Compound  Space group  Case  Theory  Remark  Result
clean tantalum (110) surface  -  reaction aniline → C6H6N* + H* (by C-H scission), 1.23 nm² supercell  rev-vdW-DF2//r²SCAN+rVV10  not checked against measurements  reaction energy with the products still adsorbed and the surface annealed, referenced to the separated reactants -3.76 eV
vacancy-compensated Fe-doped Pca2₁ HfO₂, Fe on 6.25% of cation sites and vacancies on 1.56% of O sites  -  zero stress, single Hf₃₀Fe₂O₆₃ SQS cell, homogeneous polarization switching with polar and spacer layers interchanged  DFT (PBEsol)  the same calculation in r2SCAN+rVV10 missed its lab check; another path to the same state is lower; real films switch at far lower fields  intrinsic coercive field for forward switching, from the steepest slope of the energy path 14.8 MV/cm; Ec,int from the path's maximum slope, backward direction 12.8 MV/cm
cluster of 4 Mg atoms on the clean Ti termination of TiN(111)  -  prior to any reaction with the substrate  r²SCAN+rVV10  this method missed its lab check; the slab's magnetism may be an artefact  energy of the heaped or upright form less the flat-lying form 1.41 eV
a-In–Ga–Zn–O with cation ratio In:Ga:Zn = 1:2:1  -  Ga atom (bonded to 4 O; 2.89 Å from the defect) at interstitial H (charge +1; as a hydroxyl; nearest metals Ga at 2.3 Å, Zn at 2.4 Å, Ga at 2.5 Å, Zn at 2.7 Å and Ga at 2.9 Å)  r2SCAN meta-GGA  not checked against measurements; a learned potential made the glass; without the cell's charged background, about 0.2 eV higher per unit of positive charge; with the core hole its sign may differ  Ga 1s BE shift (initial state only) vs. mean Ga BE of the defect-free film 0.37 eV; initial-state Ga 1s core-level binding energy shift relative to the same atom in the defect-free structure 0.14 eV
adsorbate-free Nb(110)  -  reaction MoO2Cl2 → MoO2Cl* + Cl* (dissociative adsorption), 1.23 nm² surface cell  r²SCAN+rVV10  this method missed its lab check on barriers; a lower path may exist; no saddle was found  reaction barrier referenced to the starting point of the path 0.00 eV
bond scission of adsorbed SiH₃SiH₂SiH₂ that gives SiH₃SiH₂* and SiH₂* on the Si-terminated (10-12) surface of NbSi₂  -  -  rev-vdW-DF2  not checked against measurements  reaction energy for separately adsorbed reactants and products -0.60 eV
third transition state in the aqueous oxidation of the Ge-Si bond of GeH(GeH3)(SiH3)-SiH3 (a cluster model of SiGe) by HO2⁻  -  3 further explicit waters, etchant at 1 mol/L, multistep oxidation; at this point: Ge-O forms and O-O breaks  ωB97M-V/SMD//B3LYP-D4  -  intrinsic atomic orbital (IAO) charge on the Ge center -0.42 e; IAO partial charge of the leaving silicon atom 1.03 e; WBI(Ge–O, forming) 0.11
bond scission in adsorbed N₂H₄ to give 2 NH₂* on Ni(111)  -  -  rev-vdW-DF2  this method missed its lab check  forward activation barrier from the adsorbed reactant 0.54 eV; transition-state level on the energy profile, with the gas-phase reactant as zero -0.75 eV
noncentrosymmetric orthorhombic Pca2₁ polymorph of Hf₀.₅Zr₀.₅O₂  -  biaxially strained (-2%) (001) film, single Hf₁₆Zr₁₆O₆₄ SQS, coherent polarization reversal, O-crossing path through Pbcm (cation planes traversed)  r²SCAN+rVV10  -  cell volume per cation at the saddle point 32.17 Å³; computed band gap (at the transition state) 4.51 eV
nitrided SiO₂ on the (0001) and (000-1) faces of 4H-SiC  -  Si atom (bonded to 3 C at 1.90 Å; 0.0 Å from the defect's centre; 0.7 Å into the 4H-SiC from the interface at the Si face (0001) of 4H-SiC) at a Si dangling bond (backed by three C) (charge 0; spin moment 1 μB; 0.7 Å into the 4H-SiC from the interface at the Si face (0001) of 4H-SiC) in a stack  r²SCAN ΔSCF on HSE06 geometries  atoms' shifts narrowly missed their lab check; one small model of the interface; the mean of any spin-split line; the frozen core made Si's shifts 12% too large in test molecules  Si 2p binding energy shift with respect to the average in the interior of defect-free 4H-SiC -0.18 eV
amorphous InGaZnO₄ with 6.9×10¹⁴ OH/cm²  -  reaction MoO2Cl2 → MoO2Cl* + Cl* at a full inhibitor layer of butanethiol (bound by BuSH + OH* → C4H9S* + H2O; 5.2 per nm²), less one molecule per cell,, 1.16 nm² surface unit cell, gas-phase pressure of 10 Pa  transition-state theory on r²SCAN+rVV10  not checked against measurements; from a constrained structure, not a true saddle; one patch of a glass that a learned potential made; the slab has a lower form; the top may be a constrained point on the way into the layer; with estimated vibrations  log10 of the prefactor of the reaction from the adsorbed state in s⁻¹ at 400 °C 13.6; log10 of the first-order rate constant for reaction of the adsorbed species, in s⁻¹, at 400 °C 12.4
cubic-derived (Fm-3m) HfO₂ (100) film with 6 layers of metal ions and vacuum on both sides  -  pristine surface, fixed symmetry  HSE06 on r²SCAN+rVV10 geometries  not checked against measurements; keeps its phase only while its symmetry is held; the k-mesh can miss a band edge  electron affinity measured from the bulk EC to the mean of the two surface vacuum levels 3.53 eV
GeSi3  P-4m2  I on Ge's site, an ordered alloy  G0W0@r²SCAN + r²SCAN relaxation energies  not converged with the cell's size; not checked against measurements  transition level ε(+/0) measured from the VBM 0.84 eV
NH₂/NH-terminated amorphous Si₃N₄ (4.3 NH₂/nm², 4.3 NH/nm²)  -  reaction N-H* + MoO2Cl2 → N-MoO2Cl* + HCl at a full inhibitor layer of CF3C2H4SH (bound by CF3C2H4SH + NH2* → C3H4SF3* + NH3; 3.4 per nm²), less one molecule per cell,, 1.16 nm² supercell  r²SCAN+rVV10  not checked against measurements; a lower path may exist; its edge-sharing tetrahedra may be unusually reactive; one patch of a glass that a learned potential made; the reference layer relaxed to a lower form; the slab has a lower form  apparent barrier (transition state vs. separated reactants) 0.20 eV; activation energy Ea referenced to the adsorbed state 1.04 eV
AlHF₂* dissociation to AlHF* + F* on the IrAl(110) surface exposing both Al and Ir  -  -  optB88-vdW//rev-vdW-DF2  the same calculation in rev-vdW-DF2 missed its lab check; the saddle has no imaginary mode on a rigid slab  transition-state level on the energy profile, with the gas-phase reactant as zero -1.81 eV
β-Ga₂O₃  -  Geᵢ migration, path: the lowest for long-range travel along one line, charge +2  r2SCAN meta-GGA  a rival form or path lies close; not checked against measurements  migration barrier at a hydrostatic volumetric strain of -1.5% 0.786 eV; migration barrier at a hydrostatic volumetric strain of +1.5% 0.859 eV; migration energy at -2% biaxial strain in the (001) plane 0.632 eV; migration energy at +2% biaxial strain in the (001) plane 0.987 eV; hopping barrier at ε = -1% under uniaxial stress σ ∥ [100] 0.826 eV; hopping barrier at ε = +1% under uniaxial stress σ ∥ [100] 0.823 eV
OH-terminated m-ZrO₂(-111) (4.5 bridging OH nm⁻²)  -  Xe atom (no bond to the surface) of reacted XeF2 (split into Xe (with no bond to the surface) and 2 × F (on Zr)), θ = 0.75 nm⁻²  r²SCAN on r²SCAN+rVV10 geometries  other products may be lower  ground-state Bader charge of Xe 0.02 e; Xe Bader charge (core-hole state, incl. hole charge) 0.97 e; Bader electrons gained by the adsorbate upon core-hole creation (overestimates the charge transfer) 0.09
otherwise clean 2×1-reconstructed Si(001) with one As atom at the closest like top site that shares no bond with the site  -  reaction H* + H* → H2(g) (recombinative desorption) at the two atoms of one dimer (Si-H and Si-H), 2.36 nm² surface cell  transition-state theory on RPBE//r²SCAN+rVV10  r2SCAN+rVV10 missed its lab check on barriers  log10(k/s⁻¹) at 400 °C -4.2; log10(k/s⁻¹) at 600 °C -0.2; log10(k/s⁻¹) at 800 °C 2.4; log10(k/s⁻¹) at 1000 °C 4.2
bare Si0.5Ge0.5(100), with buckled dimers (p(2×2))  -  reaction SiH4 → SiH3* + H*, 1.22 nm² cell  optB88-vdW//r²SCAN+rVV10  not checked against measurements; one random arrangement of the alloy  reaction energy with the products still adsorbed, referenced to the separated reactants -1.61 eV
trigonal YOF  -  yttrium-site molybdenum (Mo_Y)  HSE06 hybrid DFT  -  0–0 transition energy for electron capture starting from charge state +2 3.97 eV; lattice relaxation energy for electron capture by the +2 charge state 1.40 eV; average phonon energy ⟨ħω⟩ for electron trapping at a defect of charge +2 80 meV; Huang–Rhys factor (lower bound) for electron capture in the +2 charge state 17.4; configuration-coordinate crossing-point barrier for electron capture by the +2 charge state 1.18 eV; peak photon energy emitted if electron capture by the +2 charge state is radiative 2.57 eV
Ni(CO)₃ adsorbed on NiAl(110) exposing both Al and Ni atoms  -  -  rev-vdW-DF2  -  d_min(Ni_ads-Ni_surf) 2.43 Å; closest Ni(ads)–Al(surf) contact 2.48 Å; closest C(ads)–Ni(surf) contact 1.85 Å; longest Ni–C bond in the adsorbed species 1.95 Å; longest C–O bond in the adsorbed species 1.18 Å
cation-codoped polar orthorhombic HfO₂ containing La (6.25% of cation sites) and Ta (6.25% of cation sites)  -  zero stress, single Hf₂₈La₂Ta₂O₆₄ SQS cell, homogeneous polarization switching with polar and spacer layers interchanged  DFT-LDA  not checked against measurements; the band's highest image may be no saddle; another path to the same state is lower  ferroelectric switching barrier 111.8 meV per formula unit
free pair of neutral aluminum and silver atoms  -  energies in the center-of-mass system, collision at zero impact parameter, lowest state found  scalar-relativistic LDA  not checked against measurements  minimum internuclear distance at a collision energy of 1 eV 1.742 Å; minimum internuclear distance at a collision energy of 3 eV 1.651 Å; minimum internuclear distance at a collision energy of 10 eV 1.469 Å; minimum internuclear distance at a collision energy of 30 eV 1.250 Å; minimum internuclear distance at a collision energy of 100 eV 0.997 Å; minimum internuclear distance at a collision energy of 300 eV 0.762 Å
gas-phase dissociative electron attachment e⁻ + Zr(MeCp)2Me → Zr(MeCp)2 + CH3⁻  -  -  B2GP-PLYP-D3(BJ)//ωB97X-D3(BJ)  not checked against measurements  reaction threshold energy from thermochemistry at 0 K 3.05 eV
reaction SiBrI₂(g) → SiBrI(g) + I(g)  -  -  ωB97M-V//ωB97X-D3(BJ)  not checked against measurements  energy required to break the bond at T = 0 K 1.32 eV
single V adatom on 1L-MoS₂  -  -  rev-vdW-DF2  the same calculation in r2SCAN+rVV10 missed its lab check on metal adatoms  adsorption energy referenced to the isolated gas-phase atom (negative if bound) -2.642 eV
interstitial H in amorphous In-Ga-Zn-O with an In:Ga:Zn atomic ratio of 1:4:1  -  mean across 6 OH sites, each with 1 Ga and 1 Zn next to its O, Fermi level at the bottom of the conduction band, with respect to ½H₂  HSE06 hybrid DFT  a learned potential made the glass; not checked against measurements  formation energy at charge +1 -0.43 eV
clean ruthenium (0001) surface  -  full inhibitor layer of N,N-dimethylaniline (bound by PhNMe2 → C8H10N* + ½ H2), 1.57 nm² slab cell, inhibitor loading 1.9 molecules/nm²  r²SCAN+rVV10  -  average N-Ru distance in the surface bonds 2.25 Å; average C-Ru distance in the surface bonds 2.24 Å; mean fragment charge (Bader) for the largest adsorbed piece of a molecule -0.83 e; change in cell dipole moment relative to the uninhibited surface, positive with the positive end outward 1.82 e Å
gas-phase dissociative electron attachment e⁻ + Al(vinyl)Cl2 → AlCl2 + C2H3⁻  -  -  r²SCAN-D4//ωB97X-D3(BJ)  not checked against measurements  reaction threshold energy from thermochemistry at 0 K 3.16 eV
Al₃Zr  I4/mmm, no. 139  Al3Zr-type structure  r2SCAN meta-GGA  not checked against measurements  Schottky defect formation energy per formula unit, non-interacting defects 6.30 eV; energy to form two complementary antisites, unbound and far apart 3.74 eV; formation energy of an Al Frenkel pair (isolated vacancy and interstitial) 3.82 eV; formation energy of an Zr Frenkel pair (isolated vacancy and interstitial) 5.33 eV
Pca21-phase HfO₂ doped with 3.12% Y and 3.12% Gd (cation-site basis) and containing 1.56% compensating O vacancies (O-site basis)  -  fully relaxed, one Hf₃₀YGdO₆₃ SQS, uniform switching through the tetragonal P4_2/nmc structure  DFT (PBEsol)  not checked against measurements; the tetragonal structure is distorted  ferroelectric switching barrier 64.1 meV per formula unit; energy difference between the reversed and initial states at fixed dopant positions 18.7 meV per formula unit; spontaneous polarization Ps (half the switched charge along c) 49.5 μC cm⁻²
gas-phase dissociative ionization e⁻ + MoCl5(NHtBu) → MoCl5 + NHtBu⁺ (rearranged) + 2 e⁻  -  -  r²SCAN-D4//ωB97X-D3(BJ)  not checked against measurements; the neutral has a lower form  reaction threshold energy from thermochemistry at 0 K 6.53 eV